Simulation summary

Task: estimate the rev-vdW-DF2 result for a 2-atom Fe cluster on Si(111), with one CH3 on each top Si atom (lowest form found, unreacted with the surface) (remark: the same calculation in r2SCAN+rVV10 missed its lab check; may include a change of the surface itself; an atom lies within the surface; the lowest form lies wholly beneath the top layer; the flat form isn't level).
Answer: Eb = [n E_adatom/slab − E_cluster/slab − (n − 1) E_slab]/n 0.11 eV and binding energy of one atom to the rest of the adsorbed cluster, relative to an isolated adatom (positive if bound) 0.22 eV

Task: estimate the DFT (r2SCAN) result for an In atom (bonded to 6 O; 3.50 Å from the defect) at an O vacancy holding one H (charge -1; as H on metal; the missing O was bonded to 3 Ga; nearest metals Ga at 2.0 Å, Ga at 2.0 Å, Ga at 2.6 Å, In at 3.2 Å and Ga at 3.3 Å) in amorphous In-Ga oxide (In:Ga = 1:2) (remark: such values missed their lab check, which had only other elements; a learned potential made the glass; metals trap two of the electrons, and in HSE06 such forms are almost never as stable as charge +1; the sign means little, as η is near 1).
Answer: nuclear quadrupole interaction constant C_Q(¹¹⁵In) -276 MHz and electric-field-gradient (EFG) asymmetry η 1

Task: estimate the hybrid DFT (HSE06) result for V_Ga near the interface of pseudomorphic Al0.25Ga0.75N on GaN(0001) (3.6 Å into the GaN from interface 1, the Ga face, (0001), of GaN against Al0.25Ga0.75N, at a site bonded to 4 N) (remark: one site in one model; the defect moves or rebonds away from this site; includes a wider rearrangement of the stack; this method missed its lab check).
Answer: energy of the +4/+3 transition level relative to the valence-band edge of GaN 0.15 eV, energy from the +4/+3 defect transition level up to the GaN CBM 3.06 eV, energy of the +4/+3 transition level relative to the valence-band edge of Al0.25Ga0.75N 0.40 eV and energy from the +4/+3 defect transition level up to the Al0.25Ga0.75N CBM 3.32 eV

Task: estimate the RPBE//rev-vdW-DF2 result for the reaction Al(EtCp)(CH3)2* → Al(EtCp)(CH3)* + CH3* on Al-terminated NiAl(100) (remark: this method puts whole depositions too far uphill; an adsorbate's ring lies on the surface, and has nearly left its metal).
Answer: reaction energy relative to isolated adsorbed species, without coadsorbate interactions -0.38 eV

Q: What does r2SCAN+rVV10 give for the band of the Si-O stretch of O bonded to Al and Si (mixed with the Al-O stretch of O bonded to Al and Si; one mode per cell) at the reacting site after the step O-H* + SiMe3(NMe2) → O-SiMe3* + HNMe2 on hydroxyl-covered α-Al2O3(1-102) with terminal OH at 4.1/nm² and bridge-bonded OH at 4.1/nm² (1.2 nm² cell) (remark: such values missed their lab check in r2SCAN+rVV10; the product may have lower forms)?
A: The vibrational frequency in the harmonic approximation is 968 cm-1.

Q: What does DFT (r2SCAN) give for interstitial C near the interface of nitrided SiO2 on the polar faces of 4H-SiC (1.8 Å into the amorphous SiO2 from interface 1, the Si face, (0001), of 4H-SiC against nitrided SiO2, bonded to 1 C + 1 H at charge +2, bonded to 1 C + 2 Si at charge -2) (remark: one site in one model; one charge is only metastable; the defect moves or rebonds away from this site; the same calculation in HSE06 missed its lab check)?
A: The 0/-1 CTL referenced to the 4H-SiC VBM is 2.88 eV.

Task: estimate the optB88-vdW//rev-vdW-DF2 result for SiH2I2(ads) → SiH2I(ads) + I(ads) on Si-terminated CoSi2(111), iPr-dad-precovered at 0.7 nm⁻² (1.49 nm² cell, iPr-dad: 1,4-diisopropyl-1,4-diazabutadiene) (remark: the same calculation in rev-vdW-DF2 missed its lab check on clean surfaces' barriers; DFT didn't follow the whole path).
Answer: forward activation barrier from the adsorbed reactant 0.61 eV, reverse Ea relative to isolated adsorbed products 1.90 eV and transition-state energy referenced to the vapor-phase reactant -0.20 eV

Q: What does r2SCAN-D4//ωB97X-D3(BJ) give for the gas-phase reaction HfCp2Cl2 + cyclo[NHSiH2NHSiH2] → Hf(NHSiH2NHSiH2(cyclo[CHCHCHCHCH]))CpCl2 (second reactant: a molecular model of a silazane ring of two Si; surface modeled: silicon nitride) (remark: not checked against measurements; the new group bends back onto the metal, which a surface may not allow; a structure keeps a stray imaginary mode)?
A: The 298 K reaction enthalpy is -28.2 kJ mol⁻¹.

Task: estimate the r2SCAN + T-matrix result for Cr replacing B in boron nitride [F-43m] (charge +1, 2 unpaired electrons) (remark: not checked against measurements; the defect's scattering is probably a little low; a charged defect's resonance can depend on the cell's size; leaves out scattering by the defect's spin or reorientation).
Answer: frequency of the lowest phonon-scattering resonance, sharp or broad, determined from scattering phase shifts 7.2 THz

Task: estimate the LAK on r2SCAN geometries result for an O atom (bonded to 1 In and 2 Ga at 1.85 to 2.19 Å) in amorphous indium gallium oxide with an atomic In:Ga ratio of 1:5 (defect-free, quenched sample 5) (remark: such values missed their lab check; a learned potential made the glass).
Answer: ¹⁷O quadrupolar coupling constant C_Q 5.35 MHz

Task: estimate the DFT (r2SCAN) result for Re on Mo's site in 2H-MoS2 [P63/mmc] (net spin 0 μB at charge +1 and 1 μB at charge 0).
Answer: generalised configuration coordinate offset ΔQ between the +1 and 0 charge states 2.07 amu^½ Å and largest shift in atomic position between the relaxed +1 and 0 charge states 0.12 Å

Q: What does r2SCAN-D4//ωB97X-D3(BJ) give for Pt(acac)2 + Cl → Pt(CH3C(O)CHC(CH2)O)(acac) + HCl in the gas phase (acac: acetylacetonate) (remark: the same calculation in ωB97M-V missed its lab check on activation energies)?
A: The enthalpy of activation at 298 K (doublet pathway, from separated reactants) is -55.6 kJ mol⁻¹.

Q: What does DFT (LDA) give for S-substituted tetragonal Hf0.5Zr0.5O2 (P42/nmc) with S on 1.56% of the anion sites (stress-free, one quasi-random Hf16Zr16O63S cell) (remark: not checked against measurements)?
A: The ⟨ε∞⟩ is 5.45.

Task: estimate the r2SCAN+rVV10 result for O3 adsorbed on low-cristobalite SiO2(101) with a surface Cl density of 4.9 nm⁻² (coverage 0.61 per nm², intact) (remark: at best metastable, as a reacted form is lower in r2SCAN+rVV10).
Answer: surface deformation energy 0.01 eV, adsorbate distortion energy 0.00 eV, adsorbate-surface interaction energy E_int at the adsorbed geometry -0.30 eV, change in nonlocal dispersion energy on adsorption -0.17 eV, ΔE_ZPE on adsorption 0.03 eV and highest normal-mode wavenumber of the adsorbate in the harmonic approximation 1232 cm-1

Task: estimate the DFT (r2SCAN) result for the 18 O atoms (those within 4 Å of the defect) at an O vacancy with one H 2.8 Å away (charge -1; as H on metal; the missing O was bonded to 2 Ga and 1 Zn; the metals nearest to the vacant site are Ga at 1.5 Å, Zn at 1.9 Å, Ga at 2.1 Å, Zn at 3.3 Å and Ga at 3.4 Å) in amorphous gallium zinc oxide with an atomic Ga:Zn ratio of 1:1 (remark: not checked against measurements; a learned potential made the glass; metals trap two of the electrons; without the cell's charged background, about 0.2 eV higher per unit of positive charge).
Answer: mean O 1s ΔBE (initial state, same atoms, defective minus defect-free) -0.20 eV

Q: What does DFT (r2SCAN) give for an ordinary Si-O bond near the o-phase Hf0.5Zr0.5O2(100)/a-SiO2 interface (0.6 Å into the amorphous SiO2 from interface 1, total charge 0, reaction: among the atoms of Si-O + NH3, a step that breaks Hf-O, Hf-O and N-H and forms Hf-O and O-H) (remark: one path at one site in one model; not checked against measurements)?
A: The ΔE_rxn is 2.49 eV.